1. monoclinic NaInW₂O₈ in P2/c, holes: r2SCAN+SOC max. power factor/τ (T = 300 K) 11 ×10¹⁰ W/(m K² s), max. power factor/τ (T = 600 K) 15 ×10¹⁰ W/(m K² s), max. power factor/τ (T = 900 K) 16 ×10¹⁰ W/(m K² s)
2. tetragonal Sc₂IrAu in P4/mmm, 197Au Mössbauer spectroscopy: r2SCAN Au quadrupole splitting 0.02 mm/s
3. monoclinic Ca₃Pu₂TiN₆ in Cm: r2SCAN J_s 0.56 T
4. monoclinic TiV₂Se₄ in C2/m: r2SCAN+SOC anisotropy constant K 0.058 MJ/m³, magneto-crystalline anisotropy energy E_MCA 0.025 meV per magnetic atom
5. LiAuThTe3 in Cmcm, 197Au Mössbauer spectrum: r2SCAN+rVV10 Au quadrupole splitting 0.09 mm/s, main component V_zz of the EFG tensor at Au 0.89 ×10²¹ V/m², Au quadrupolar asymmetry parameter η_Q 0.15
6. monoclinic Ni₂Pt₆Au in C2/m: r2SCAN Ni quadrupolar asymmetry parameter η_Q 0.07, main component V_zz of the EFG tensor at Au -10.9 ×10²¹ V/m², Au quadrupolar asymmetry parameter η_Q 0.82
7. orthorhombic MnNi₄Ir in Cmmm: r2SCAN+SOC m_L(Mn) with spins along the c direction 0.045 Bohr magnetons, m_L(Ir) with spins along the c direction -0.012 Bohr magnetons
8. monoclinic Ir₂ZnAl₈ in C2/m: r2SCAN main component V_zz of the EFG tensor at Ir 6.88 ×10²¹ V/m², Ir quadrupolar asymmetry parameter η_Q 0.37, magnitude of C_Q(Ir) 136 MHz, highest NQR transition frequency for Ir 69.4 MHz
9. VCoRuRh in Pmmm: r2SCAN T_N 283 K, Curie–Weiss temperature 68 K, magnon velocity (minimum) 27 km/s
10. cubic double perovskite La₂CoFeO₆: r2SCAN+SOC orbital magnetic moment of iron with spins along [1 1 −1] 0.019 Bohr magnetons, orbital magnetic moment of iron with spins along [1 −1 0] 0.019 Bohr magnetons
11. SrNb2O6 in P21/c: r2SCAN effective mass of the electron polaron 5.7 mₑ
12. GaP0.25Sb0.75/InP on InAs0.5625P0.4375(001): HSE06+SOC (remark: the electron barrier from the first layer into the second and hole barrier from the first layer into the second missed their lab checks) conduction-band edge of InP above that of GaP₀.₂₅Sb₀.₇₅ -0.316 eV
13. tetragonal Mn₃Pt₁₂In in P4/mmm: r2SCAN+SOC anisotropy constant K 0.29 MJ/m³, magneto-crystalline anisotropy energy E_MCA 0.15 meV per magnetic atom, μ₀H_K 1.1 T, κ (magnetic hardness) 0.91, theoretical maximum energy product 89 kJ/m³
14. Sr2GeP2 in P21/c: r2SCAN+rVV10 shifted to the HSE06 gap 589 nm absorption coefficient due to k-conserving transitions 21 per μm
15. monoclinic CsRuS₂ in C2/m: r2SCAN+rVV10 shifted to the HSE06 gap 589 nm absorption coefficient due to k-conserving transitions 15 per μm
16. trigonal CsGd(SO₄)₂ in P-3: r2SCAN+SOC anisotropy constant K -0.045 MJ/m³, magneto-crystalline anisotropy energy E_MCA -0.061 meV per magnetic atom